Simulation summary

According to r2SCAN+rVV10//rev-vdW-DF2, the reaction BNB* → BN* + B* on Mo(321) (remark: the same calculation in rev-vdW-DF2 missed its lab check; a lower path, on which other bonds change too, may exist) has an activation barrier relative to the adsorbed reactant of 0.56 eV.
According to RPBE//rev-vdW-DF2, RuCl(CO)* dissociation into RuCl* and CO* on Ru(0001) has an activation barrier relative to the adsorbed reactant of 0.53 eV.